Simulation summary

## Y5Si3C in P63/mcm, r2SCAN structure
GGA-PBEsol results
ballistic conductance per unit area across the (0001) plane: 0.420 ×10¹⁵ S/m²
ballistic conductance per unit area across the (10-10) plane: 0.173 ×10¹⁵ S/m²
ballistic conductance per unit area across the (11-20) plane: 0.172 ×10¹⁵ S/m²
ballistic conductance per unit area across the (10-11) plane: 0.344 ×10¹⁵ S/m²

## rhombohedral HfNi₃ in R-3m, No. 166, r2SCAN structure
GGA-PBEsol results
ballistic conductance per unit area across the (0001) plane: 0.270 ×10¹⁵ S/m²
ballistic conductance per unit area across the (10-10) plane: 0.164 ×10¹⁵ S/m²
ballistic conductance per unit area across the (11-20) plane: 0.160 ×10¹⁵ S/m²
ballistic conductance per unit area across the (10-11) plane: 0.170 ×10¹⁵ S/m²